Computed values

r2SCAN+rVV10 run on Ca-doped, O-deficient tetragonal HfO2 (P42/nmc) with Ca on 3.12% of cation sites and compensating vacancies on 1.56% of O sites, stress-free, one quasi-random Hf31CaO63 cell (remark: not checked against measurements) finished: shortest axis of the pseudocubic unit cell = 5.061 Å, intermediate pseudocubic lattice parameter = 5.061 Å, longest cell edge in the pseudocubic setting = 5.167 Å
r2SCAN molecular dynamics run on bare Pt(111) surface, one impact of a neutral 6.8 eV Xe atom, incident at 30° from the normal, on a line that passes 0.53 Å from Pt at the top and 0.58 Å from Pt 2.3 Å below the top, slab at 0 K, at the moment of the greatest force on the projectile (remark: one trajectory, not a mean) finished: instantaneous force on the projectile = 15.8 eV/Å, projectile distance to the closest platinum atom = 2.09 Å, depth of the projectile relative to the highest host atom (positive below, negative above) = -1.73 Å, Ek(projectile) = 1.05 eV